r2SCAN+rVV10 run on amorphous SiO2 with 4.1 OH per nm², reaction [C6H5O3P]H* + MoO2Cl2 → [C6H5O3P]MoO2Cl* + HCl at a full inhibitor layer of phenylphosphonic acid (bound by PhPO3H2 + OH* → PC6H6O3* + H2O; 3.4 per nm²), 1.45 nm² cell (remark: one patch of a glass that a learned potential made; the slab has a lower form) finished: atoms-in-molecules (AIM) charge of the reacting H atom at the transition state = 0.69 e, atoms-in-molecules (AIM) charge of the reacting Mo atom at the transition state = 2.58 e, atoms-in-molecules (AIM) charge of the reacting Cl atom at the transition state = -0.56 e
r2SCAN+rVV10 run on bare W(110), reaction [C6H5N]H* + Hf(NMe2)4 → [C6H5N]Hf(NMe2)3* + HNMe2 (Hf(NMe2)4 = tetrakis(dimethylamido)hafnium) at a full inhibitor layer of aniline (bound by aniline → C6H6N* + ½ H2; 2.7 per nm²), less one molecule per cell,, 1.48 nm² cell finished: atoms-in-molecules (AIM) charge of the reacting H atom at the transition state = 0.49 e, atoms-in-molecules (AIM) charge of the reacting Hf atom at the transition state = 2.38 e
r2SCAN+rVV10 run on amorphous RuO2 film on Ru(0001) bearing 3.8 OH/nm² (model of the native oxide on Ru), reaction O-H* + Ru(EtCp)2 → O-Ru(EtCp)* + EtCpH (Ru(EtCp)2 = bis(ethylcyclopentadienyl)ruthenium) at a full inhibitor layer of bis(dimethylamino)dimethylsilane (bound by SiMe2(NMe2)2 + H* → SiC4H12N* + C2H7N; 1.9 per nm²), less one molecule per cell,, 1.57 nm² periodic slab model (remark: one patch of a glass that a learned potential made) finished: atoms-in-molecules (AIM) charge of the reacting H atom at the transition state = 0.42 e, atoms-in-molecules (AIM) charge of the reacting Ru atom at the transition state = 0.91 e, atoms-in-molecules (AIM) charge of the reacting C atom at the transition state = -0.21 e